Calculated properties

compound; symmetry; case; functional; remark; ²⁹Si A-tensor principal component of least magnitude [MHz]; ²⁹Si A-tensor principal component of second-largest magnitude [MHz]; ²⁹Si principal hyperfine coupling constant of largest magnitude [MHz]
4H-CSi; P63mc; (B_{C} + B_{C}) complex, 4H polytype, charge -1, spin 1/2, on the quasi-cubic site of C and the quasi-cubic site of C, about Cs symmetry, nucleus: Si with 3 C at 1.88 to 1.91 Å and 1 B at 1.96 Å, 1.96 Å from the atom with the most spin, mean of 2 alike; hybrid DFT (HSE06); the isotropic part lacks core polarization; -43.5; -45.7; -81.0
diamond cubic Si; Fd-3m; B on Si's site next to interstitial Co, charge 0, spin 1, about C3v symmetry, nucleus: Si with 1 B at 2.09 Å and 3 Si at 2.39 Å, 4.26 Å from the atom with the most spin; hybrid DFT (HSE06); the isotropic part lacks core polarization; 3.86; 4.42; 4.42